We ran PBEsol on HSE06 geometries on Ge on P's site in zinc-blende GaP in F-43m (charge 0, spin 1/2, about C1 symmetry) (remark: sensitive to the k-mesh) and found that its summed spin population Σρ(Ga) is 0.22 electrons, its summed spin population Σρ(Ge) is 0.16 electrons and its summed spin population Σρ(P) is 0.61 electrons. We ran DD-PBE0 on HSE06 geometries on a complex of zirconium-site gallium and the oxygen vacancy (Ga_Zr–V_O) in baddeleyite (zirconium dioxide) (defect charge -2, S = 1/2, O position (3 × Zr, d_avg = 2.09 Å), ~C1 point symmetry) and found that its summed spin population Σρ(Ga) is 0.06 electrons, its summed spin population Σρ(O) is 0.29 electrons and its summed spin population Σρ(Zr) is 0.65 electrons. When a complex of oxygen-site nitrogen and indium-site tungsten (N_O–W_In) in IGZO in P2/m, #10 (Ga and Zn ordered in rows, charge +1, spin 1/2, on the In site with 6 O at a mean 2.19 Å and the O site with 1 Ga and 3 In at a mean 2.15 Å, about Cs symmetry) is calculated with PBEsol on HSE06 geometries (remark: sensitive to the k-mesh), the summed spin population Σρ(Ga) is 0.01 electrons, the summed spin population Σρ(In) is 0.08 electrons, the summed spin population Σρ(N) is -0.02 electrons, the summed spin population Σρ(O) is 0.29 electrons, the summed spin population Σρ(W) is 0.62 electrons and the summed spin population Σρ(Zn) is 0.01 electrons. When Li on Ga's site next to a vacancy of O in beta-Ga2O3 in C2/m (charge -1, spin 1/2, on the O site with 3 Ga at a mean 1.91 Å and the Ga site with 6 O at a mean 2.00 Å, about C1 symmetry) is calculated with PBEsol on HSE06 geometries (remark: this charge is never the stable one), the summed spin population Σρ(Ga) is 0.57 electrons, the summed spin population Σρ(Li) is 0.03 electrons and the summed spin population Σρ(O) is 0.40 electrons. We ran DD-PBE0 on HSE06 geometries on a complex of gallium-site manganese and gallium-site zinc (Mn_Ga–Zn_Ga) in wurtzite gallium(III) nitride in P6₃mc, #186 (charge state -1, S = 2, approximately Cs symmetry) and found that its summed spin population Σρ(Ga) is 0.11 electrons, its summed spin population Σρ(Mn) is 3.77 electrons, its summed spin population Σρ(N) is 0.12 electrons and its summed spin population Σρ(Zn) is 0.00 electrons.